* RbNa₅Be₈O₁₁ (P1̄, triclinic): r2SCAN meta-GGA conduction-band effective mass at 15° from the normal to the (001) plane 0.46 mₑ, electron effective mass me* along the b direction 0.64 mₑ, electron effective mass at 24° from the normal to the bc plane 0.68 mₑ
* KCdIrCl₆ (P312, trigonal): r2SCAN+rVV10 effective mass of conduction electrons within the a–b plane 5.3 mₑ, electron m* (∥ c) 2.6 mₑ
* BaEr₂Te₄ (Pnma, orthorhombic): r2SCAN+rVV10 electron effective mass me* along the b direction 0.22 mₑ, electron m* (∥ c) 0.58 mₑ, a-axis electron effective mass 1.0 mₑ
* RbScAs₂O₇ (P2₁/c, monoclinic): r2SCAN meta-GGA electron m* (∥ c) 0.56 mₑ, electron effective mass perpendicular to the bc plane 0.63 mₑ, electron effective mass me* along the b direction 0.66 mₑ
* RbCuInF6 (Imma): r2SCAN meta-GGA a-axis electron effective mass 3.6 mₑ, electron effective mass me* along the b direction 18 mₑ, electron m* (∥ c) 19 mₑ
* AgSnAsSe3 (P21/m): r2SCAN+rVV10 electron effective mass me* along the b direction 0.16 mₑ, effective mass of electrons at an angle of 9° to the crystallographic c axis 0.57 mₑ, electron effective mass at 9° from the normal to the bc plane 0.90 mₑ
* C₈H₁₀Cd₂N₄O₁₀S (P1̄, triclinic): r2SCAN+rVV10 effective electron mass at 2° to the a direction 3.2 mₑ, conduction-band effective mass at 15° from the normal to the (001) plane 16 mₑ, electron effective mass at 18° from the normal to the ac plane 27 mₑ
* C₉H₁₄Br₂N₄ (P2₁/m, monoclinic): r2SCAN+rVV10 electron effective mass at 2° from the normal to the bc plane 3.1 mₑ, electron effective mass me* along the b direction 5.9 mₑ, effective mass of electrons at an angle of 2° to the crystallographic c axis 15 mₑ
* RbNa2LiF4 (Cmcm): r2SCAN meta-GGA a-axis electron effective mass 0.55 mₑ, electron m* (∥ c) 0.55 mₑ, electron effective mass me* along the b direction 0.60 mₑ
* K2Li4UO6 (P-3m1): r2SCAN meta-GGA effective mass of conduction electrons within the a–b plane 9.2 mₑ
* K3Er2SbTe6 (C2/m): r2SCAN+rVV10 conduction-band effective mass at 8° from the normal to the (001) plane 1.0 mₑ, effective electron mass at 8° to the a direction 1.7 mₑ, electron effective mass me* along the b direction 3.1 mₑ
* Ba₂MgIn₂P₄ (C2/m, monoclinic): r2SCAN+rVV10 electron effective mass me* along the b direction 0.29 mₑ, conduction-band effective mass at 28° from the normal to the (001) plane 0.31 mₑ, electron effective mass at 7° from [101̄] 1.9 mₑ
* C₈H₁₄N₄NiO₈ (C2/c, monoclinic): r2SCAN+rVV10 electron effective mass me* along the b direction 4.9 mₑ, electron m* (∥ c) 5.8 mₑ, electron effective mass perpendicular to the bc plane 10 mₑ
* Cs3HF2 (I4/mmm): r2SCAN+rVV10 effective mass of conduction electrons within the a–b plane 0.58 mₑ, electron m* (∥ c) 0.90 mₑ
* BaRu(BO₃)₂ (R3̄, rhombohedral): r2SCAN meta-GGA effective mass of conduction electrons within the a–b plane 3.2 mₑ
* C₁₄H₁₂Fe₂N₂O₆ (P2₁/c, monoclinic): r2SCAN+rVV10 conduction-band effective mass at 14° from the normal to the (001) plane 3.2 mₑ, effective electron mass at 14° to the a direction 13 mₑ